First-principles data

Compound & Space group & Theory & Result \\
\hline
Li3SrCrN3 & R-3 & r2SCAN & net spin moment 0.00 μB per atom \\
Pt$_{8}$InGa$_{2}$ & C2/m, no. 12 & r2SCAN & average Bader charge of Pt -0.38 e; average Bader charge of In 1.07 e; average Bader charge of Ga 0.97 e \\
TiVCu$_{4}$Al$_{2}$ & P4/mmm, no. 123 & r2SCAN & ρ × λ (worst axis) 24.2 ×10⁻¹⁶ Ω m² \\
AgAs$_{3}$S$_{5}$ & C2/m, no. 12 & r2SCAN & electron effective mass along the b axis 0.17 m₀; m$_{e}$* at 3° from the (100) plane normal 0.22 m₀; electron mass 3° off the c-axis 0.84 m₀ \\
ScSnF$_{5}$ & C2/c, no. 15 & r2SCAN & V$_{zz}$(Sc) -2.88 ×10²¹ V/m²; η$_{Q}$(Sc) 0.78; absolute value of the nuclear quadrupole coupling constant of scandium 15.3 MHz; highest ν$_{NQR}$(Sc) 3.06 MHz; V$_{zz}$(Sn) -16.4 ×10²¹ V/m²; η$_{Q}$(Sn) 0.57 \\
Ca6PtP2 & P-62m & r2SCAN+rVV10 & hyperbolic window width 0.57 eV; mean imaginary dielectric constant ε₂ due to interband transitions at wavelengths of 800 to 2500 nm 7.2 \\
Sr$_{3}$In$_{4}$Al$_{2}$ & C2/m, no. 12 & r2SCAN & CIELAB lightness L* 81; CIE 1976 a* coordinate -1; CIELAB b* 2; colour coordinate C* (CIELAB) 2 \\
CrMnCoSi & F-43m & r2SCAN & ω$_{p}$ 1.25 eV; square root of the mean-square Fermi velocity 1.44 ×10⁵ m/s; product of resistivity and mean free path 51.5 ×10⁻¹⁶ Ω m²; transport spin polarization 100 % \\
AgPb(CO$_{3}$)$_{2}$ & C2/c, no. 15 & r2SCAN & atomic volume 12.8 Å³/atom \\
La$_{2}$AlSn & P2$_{1}$/m, no. 11 & r2SCAN & calculated band gap with SOC 0.00 eV \\
Cs$_{4}$CuGe$_{2}$O$_{7}$ & P$\bar{1}$, no. 2 & r2SCAN+U & average Bader charge of Cs 0.86 e; average Bader charge of Cu 1.06 e; average Bader charge of Ge 2.38 e; average Bader charge of O -1.32 e \\
C4H5DyN2O7S & P21/c & r2SCAN+rVV10 & heat of formation -1.21 eV atom⁻¹ \\